Computed values

compound, space group, system, method, remark, surface formation energy [J m-2], observed
monoclinic NiPt3Si4, P21/m, "(010) face, 5.3 Å thick film", DFT (r2SCAN), -, 1.63, -
tetragonal Ru2NbTi, P4/mmm, "(110) face, 4.3 Å thick film", PET-OMat-S (machine-learned potential), -, 2.17, -
NaCl-type barium monoxide, -, "(001) face, 14.0 Å thick film", DFT-PBE, doubtful: it includes the strain energy of another functional's geometry, 0.30, -
monoclinic ordered Sn0.5Ge0.5O2, P2/c, "(001) face, 10.1 Å thick film", MACE-MPA-0 (machine-learned potential), -, 1.34, -
TaVRu2, P4/mmm, "(110) surface, 6.2 Å film", PET-OMat-S (machine-learned potential), -, 2.62, -
orthorhombic NiIrSi2, Pmn21, "(100) face, 3.5 Å thick film", DFT (LDA), -, 2.40, -
rhombohedral BiTlSeTe, R3m, "(11-20) face, 4.4 Å thick film", optB88-vdW, doubtful: it includes the strain energy of another functional's geometry, 0.36, -
"beta-antimony(III,V) oxide", -, "(001) face, 6.5 Å thick film", DFT-PBEsol, -, 1.23, -
zinc blende ZnTe, -, "(110) face, 17.2 Å thick film", DFT (r2SCAN), doubtful: it includes the strain energy of another functional's geometry, 0.32, "surface energy 0.56 J/m² ((110) face, fracture energy, fracture experiments)"
half-Heusler YAuSn, F-43m, "(110) surface, 11.7 Å film", DFT (r2SCAN), -, 1.36, -
rutile vanadium(IV) oxide, -, "(100) face, 9.1 Å thick film", DFT-PBEsol, -, 0.70, -
monoclinic BiCdS2Br, C2/m, "(010) face, 8.0 Å thick film", PET-MAD-S 1.6 (machine-learned potential), -, 0.35, -